With r2SCAN+rVV10, we obtain for Ti_6 on a bare (110)-oriented rutile TiO2 substrate (lowest form found, unreacted with the surface) (remark: this method missed its lab check; the intact adatom is only metastable; a larger cell may hold a lower, longer shape; rests on an intact structure that is metastable against reacting with the surface; depends on the slab's thickness) an energy per atom to break the cluster up completely into isolated adatoms on the surface of -0.61 eV and a dissociation energy for loss of one atom as an isolated adatom of -1.78 eV.